DFT results

orthorhombic Li4SiO4 (tetralithium silicate) in Cmcm / two-component LDA / bulk positron lifetime 159 ps